Calculated properties

compound, space group, system, functional, remark, result
LaRhNiSnSb, P4/nmm, "(100) surface, 6.6 Å film", PBEsol, doubtful, density of states within about 0.2 eV of the Fermi energy 0.812 states/eV per atom
Mg3Rh2Cu, P4/mmm, "(101) surface, 11.9 Å film", optB88-vdW, -, density of states within about 0.2 eV of the Fermi energy 0.424 states/eV per atom
(100)-oriented LaY₂In surface, I4̄m2, 7.1 Å slab, HSE06, -, density of states within about 0.2 eV of the Fermi energy 1.209 states/eV per atom
(101̄0)-oriented Y₃RhIn₂Al₃ surface, P6̄2m, 12.3 Å slab, HSE06, -, density of states within about 0.2 eV of the Fermi energy 0.599 states/eV per atom
(0001)-oriented V₄Cr₂Mn₃ surface, P3̄m1, 14.9 Å slab, PBEsol, -, density of states within about 0.2 eV of the Fermi energy 0.829 states/eV per atom
YbRu2Si2, -, "(100) film, about 8 Å thick, with Au for the outermost Ru", TM, -, density of states within about 0.2 eV of the Fermi energy 0.533 states/eV per atom
MoPtPd, -, "(110) film, about 11 Å thick (on the ordered crystal's own axes), with Ni for the outermost Pd", SG4, -, density of states within about 0.2 eV of the Fermi energy 0.917 states/eV per atom
Pd₄Au₄Bi, -, "(100) film, film thickness ~9 Å, plane indexed on the ordered lattice, Cd replacing the outermost Au atoms", HSE06, -, density of states within about 0.2 eV of the Fermi energy 0.396 states/eV per atom
(110)-oriented ZrPdAg surface, I4mm, 12.3 Å slab, LDA, -, density of states within about 0.2 eV of the Fermi energy 0.645 states/eV per atom
(100)-oriented V₅Al₃ surface, I4̄m2, 7.4 Å slab, HSE06, -, density of states within about 0.2 eV of the Fermi energy 0.480 states/eV per atom
Y₃Co₂Ni, P4/mmm, -, PBEsol, -, density of states within about 0.2 eV of the Fermi energy 0.547 states/eV per atom; electron spin polarization in an energy window around E_F -0.08 %; VRH shear modulus G 42.11 GPa; polycrystalline Young's modulus (Hill) 109.7 GPa; elastic constant C11 160.5 GPa; elastic constant C12 41.68 GPa
(100)-oriented D0a TiCu₃ surface, -, 8.5 Å slab, WC, -, density of states within about 0.2 eV of the Fermi energy 0.804 states/eV per atom
(100)-oriented La₂Pd₂Te surface, P4/mbm, 7.8 Å slab, PBEsol, -, density of states within about 0.2 eV of the Fermi energy 0.649 states/eV per atom
HfTi₂Sb, -, "(001) film, film thickness ~8 Å, plane indexed on the ordered lattice, Zr replacing the outermost Ti atoms", PBEsol, -, density of states within about 0.2 eV of the Fermi energy 1.274 states/eV per atom; electron spin polarization in an energy window around E_F 1.40 %; maximum local spin moment 0.191 μB
Mg₃IrAu₂, P4/mmm, -, PBEsol, -, density of states within about 0.2 eV of the Fermi energy 0.283 states/eV per atom
Ta2NbW3Mo6, Immm, "(001) surface, 13.4 Å film", PBEsol, doubtful, density of states within about 0.2 eV of the Fermi energy 0.618 states/eV per atom
(001)-oriented Ti₅NbAl₆ surface, Immm, 17.8 Å slab, PBEsol, -, density of states within about 0.2 eV of the Fermi energy 0.818 states/eV per atom
TaPd₂, -, "(001) film, thickness t ≈ 12 Å", HSE06, doubtful, density of states within about 0.2 eV of the Fermi energy 0.434 states/eV per atom
(110)-oriented TaNbMoMn surface, P4mm, 13.2 Å slab, PBEsol, -, density of states within about 0.2 eV of the Fermi energy 0.864 states/eV per atom
Zr4RhGa, I422, "(100) surface, 13.3 Å film", PBEsol, -, density of states within about 0.2 eV of the Fermi energy 1.040 states/eV per atom
(100)-oriented HfV₂P surface, Cmcm, 5.0 Å slab, HISS, -, density of states within about 0.2 eV of the Fermi energy 0.501 states/eV per atom
(112̄0)-oriented Ba₂PtAl₂ surface, R3̄m, 8.6 Å slab, r2SCAN, -, density of states within about 0.2 eV of the Fermi energy 0.848 states/eV per atom
(001)-oriented ScRhAs surface, Pnma, 15.0 Å slab, PBEsol, -, density of states within about 0.2 eV of the Fermi energy 0.763 states/eV per atom
(110)-oriented Ag₂CuAl₄ surface, Imm2, 11.3 Å slab, PBEsol, -, density of states within about 0.2 eV of the Fermi energy 0.300 states/eV per atom